First-principles data

Task: estimate the r2SCAN result for CdSSe2Zn2 in Cm, #8.
Answer: volume per atom 23 A^3/atom

Q: What does HSE06 give for V2Rh3 intermetallic in Immm, #71?
A: The volume per atom is 13 A^3/atom.